r2SCAN+rVV10 gives a surface O atom (bonded to 3 Hf; 3.8 Å below the adsorbate-free surface's top heavy atom) beside intact adsorbed MoOCl4 on amorphous HfO$_{2}$ with 6.7 OH groups/nm² (0.84 nm⁻² coverage) (remark: one small patch, and a learned potential made the glass; at best metastable, as a reacted form is lower; a bond of the surface opens) a minimum O–Hf bond length of 1.97 Å and an O-Hf bond length (max) of 2.23 Å.